crystal & symmetry & theory & result \\
\hline
monoclinic manganese titanium fluoride (MnTi$_{2}$F$_{9}$) & No. 12 & r²SCAN+U & μ_0M_s 0.38 T; DOS spin polarization at E$_{F}$ 100 % \\
orthorhombic intermetallic Pd$_{5}$AuBi$_{2}$ & No. 51 & r2SCAN meta-GGA & Fermi-level density of states 0.37 per eV per atom \\
trigonal rubidium potassium iridium fluoride (RbKIrF$_{6}$) & No. 149 & r2SCAN meta-GGA & net spin moment 0.00 Bohr magnetons per atom \\
V6FeSi & Pm-3 & r2SCAN meta-GGA & logarithmic volume derivative of the magnetic moment 6.82; modulus of hydrostatic compression 192 GPa \\
triclinic C$_{18}$H$_{32}$MnN$_{2}$O$_{8}$P$_{2}$ & No. 2 & HSE06 hybrid DFT & calculated smallest direct band-gap energy E$_{g}$,dir 2.43 eV \\
orthorhombic intermetallic ScGa & No. 63 & r2SCAN meta-GGA & net spin moment 0.10 Bohr magnetons per atom \\
YFe2AsN & Cmcm & r2SCAN meta-GGA & 4d-projected electron count per Y site in the occupied bands 1.8; E$_{F}$-referenced center of mass of the occupied Y 4d partial DOS -3.65 eV; 3d-projected electron count per Fe site in the occupied bands 6.7; E$_{F}$-referenced center of mass of the occupied Fe 3d partial DOS -3.25 eV; 4s-projected electron count per As site in the occupied bands 1.5; E$_{F}$-referenced center of mass of the occupied As 4s partial DOS -12.94 eV \\
C12H30N4O4 & P-1 & r²SCAN+rVV10 & C11 48.3 GPa; C12 18.2 GPa; C13 9.9 GPa; C22 37.0 GPa; C23 16.2 GPa; C33 20.4 GPa \\
triclinic C$_{12}$H$_{15}$ClO$_{3}$ & No. 2 & r²SCAN+rVV10 & bulk modulus 14 GPa \\
tetragonal intermetallic YCuAl$_{3}$ & No. 107 & r2SCAN meta-GGA & ε″ (interband, 0.5 eV) 49; ε″ (interband, 0.75 eV) 40; ε″ (interband, 1 eV) 26; ε″ (interband, 1.25 eV) 34; ε″ (interband, 1.5 eV) 28; ε″ (interband, 2 eV) 27 \\
K1 O8 Pa1 V2 & #164 & r²SCAN shifted to the HSE06 gap & refractive index extrapolated to infinite wavelength 1.89; optical dielectric constant 3.57; n(589 nm) 1.94; optical anisotropy Δn in the long-wavelength limit 0.082; double refraction for 589 nm light 0.080; Abbe number 22 \\
orthorhombic Ca$_{2}$GeAs$_{2}$ & No. 36 & r²SCAN shifted to the HSE06 gap & calculated excess of the optical onset over the energy gap 0.38 eV; direct absorption edge (α = 10 μm⁻¹) 1.77 eV; direct optical absorption coefficient α at λ = 589 nm 21 per μm; ideal solar cell efficiency for a 0.5 μm thick absorber with direct absorption only 12.5 % \\
orthorhombic intermetallic Sc$_{2}$HfRh & No. 63 & r2SCAN meta-GGA & width of the hyperbolic region 0.00 eV; ⟨ε$_{2}$^inter⟩ (800–2500 nm) 38 \\
rhombohedral thallium silver tin sulfide (Tl$_{2}$AgSn$_{3}$S$_{8}$) & No. 160 & r²SCAN+rVV10 & electric field gradient (EFG) V$_{zz}$ at silver nuclei -0.59 ×10²¹ V/m²; Ag-site field-gradient asymmetry parameter 0.00; electric field gradient (EFG) V$_{zz}$ at tin nuclei 3.76 ×10²¹ V/m²; Sn-site field-gradient asymmetry parameter 0.03 \\
triclinic Ra$_{2}$Fe(HP$_{2}$O$_{7}$)(P$_{2}$O$_{7}$) & No. 1 & HSE06 hybrid DFT & maximum magnitude of the atomic-sphere moment μ(Fe) 4.11 μ_B \\
cubic mercury pyroantimonate (Hg$_{2}$Sb$_{2}$O$_{7}$) & No. 227 & r2SCAN meta-GGA & elastic shear modulus 81.1 GPa; modulus of elasticity in tension 211 GPa; Poisson's ratio (μ) 0.30; volumetric mass density 8.94 g/cm³; modulus of hydrostatic compression 177 GPa; elastic anisotropy index Aᵁ 0.02 \\
orthorhombic Ni$_{3}$OF$_{5}$ & No. 38 & HSE06 hybrid DFT & calculated smallest direct band-gap energy E$_{g}$,dir 2.60 eV \\
manganotapiolite (manganese tantalate) & - & HSE06 hybrid DFT & calculated band gap 3.22 eV \\
orthorhombic gadolinium zirconium fluoride (GdZr$_{2}$F$_{11}$) & No. 72 & r2SCAN meta-GGA & magnitude of e²qQ/h at the Zr site 27.3 MHz; highest NQR transition frequency for Zr 8.13 MHz \\
AgZnSn & I4/mmm & r2SCAN meta-GGA & Zn–Zn nearest-neighbor distance 2.63 Å; closest Ag–Zn contact distance 2.72 Å; Sn–Sn nearest-neighbor distance 3.09 Å \\
Bi1 Ir1 Sr4 & #15 & r2SCAN meta-GGA & ρλ figure of merit along the worst transport axis 90.1 ×10⁻¹⁶ Ω m² \\
monoclinic copper manganese bromide (CuMn$_{2}$Br$_{5}$) & No. 8 & r²SCAN+U+rVV10 & ΔE to next VB (same spin) 0.00 eV \\
CaY2MgAu4 & R-3m & r2SCAN meta-GGA & spectral reflectance R(λ) at 450 nm 44 %; spectral reflectance R(λ) at 550 nm 42 %; spectral reflectance R(λ) at 633 nm 66 %; spectral reflectance R(λ) at 650 nm 69 % \\
tetragonal NdCuOSe & No. 129 & r2SCAN meta-GGA & electric field gradient (EFG) V$_{zz}$ at copper nuclei -0.176 ×10²¹ V/m²; Cu-site field-gradient asymmetry parameter 0.00; magnitude of e²qQ/h at the Cu site 0.934 MHz; highest NQR transition frequency for Cu 0.467 MHz; electric field gradient (EFG) V$_{zz}$ at oxygen nuclei 0.88 ×10²¹ V/m²; O-site field-gradient asymmetry parameter 0.00 \\